Calculated properties

With DFT-r2SCAN, we obtain for Sr2IrTaO6 (space group Fm-3m) an avg. Bader charge (Sr) of 1.65 e, an avg. Bader charge (Ir) of 1.55 e, an avg. Bader charge (Ta) of 2.92 e and an avg. Bader charge (O) of -1.30 e.
Calculations on Rb2HgSe (rubidium mercury selenide) (space group Fm-3m) with r2SCAN+rVV10 yield an avg. Bader charge (Rb) of 0.76 e, an avg. Bader charge (Hg) of -0.16 e and an avg. Bader charge (Se) of -1.36 e.
Calculations on ScZrZnAl (space group P4mm) with DFT-r2SCAN yield an avg. Bader charge (Sc) of 1.36 e, an avg. Bader charge (Zr) of 0.93 e, an avg. Bader charge (Zn) of -1.17 e and an avg. Bader charge (Al) of -1.12 e.
With DFT-r2SCAN, we obtain for the Ca-Pd-Cu-Ga compound CaPdCu2Ga4 (space group R-3m) an avg. Bader charge (Ca) of 1.40 e, an avg. Bader charge (Pd) of -0.64 e, an avg. Bader charge (Cu) of -0.27 e and an avg. Bader charge (Ga) of -0.05 e.
Calculations on C10H8Cl2I2N2Pt (space group C2/c) with r2SCAN+rVV10 yield an avg. Bader charge (N) of -1.26 e, an avg. Bader charge (H) of 0.11 e, an avg. Bader charge (Pt) of 0.72 e, an avg. Bader charge (C) of 0.16 e, an avg. Bader charge (I) of 0.19 e and an avg. Bader charge (Cl) of -0.53 e.
Calculations on Li5SbO4 (space group P21/m) with DFT-r2SCAN yield an avg. Bader charge (Li) of 0.89 e, an avg. Bader charge (Sb) of 1.69 e and an avg. Bader charge (O) of -1.53 e.
Calculations on LaScZnGa (space group F-43m) with DFT-r2SCAN yield an avg. Bader charge (La) of 1.14 e, an avg. Bader charge (Sc) of 1.40 e, an avg. Bader charge (Zn) of -1.03 e and an avg. Bader charge (Ga) of -1.51 e.
With DFT-r2SCAN, we obtain for Rb3AgPb2F9 (rubidium silver lead fluoride) (space group P-3m1) an avg. Bader charge (Rb) of 0.92 e, an avg. Bader charge (Ag) of 1.05 e, an avg. Bader charge (Pb) of 1.66 e and an avg. Bader charge (F) of -0.79 e.
Calculations on the W-Mo-Rh compound WMoRh2 (space group Pmm2) with DFT-r2SCAN yield an avg. Bader charge (W) of 0.69 e, an avg. Bader charge (Mo) of 0.68 e and an avg. Bader charge (Rh) of -0.68 e.
With DFT-r2SCAN, we obtain for VO(PO4) (space group P42/mbc) an avg. Bader charge (V) of 2.37 e, an avg. Bader charge (P) of 3.91 e and an avg. Bader charge (O) of -1.26 e.
Calculations on Ba2P6O17 (space group P21/c) with DFT-r2SCAN yield an avg. Bader charge (Ba) of 1.75 e, an avg. Bader charge (P) of 3.88 e and an avg. Bader charge (O) of -1.57 e.
Calculations on Y6In2C (yttrium indium carbide) (space group Fm-3m) with DFT-r2SCAN yield an avg. Bader charge (Y) of 1.31 e, an avg. Bader charge (In) of -2.39 e and an avg. Bader charge (C) of -2.45 e.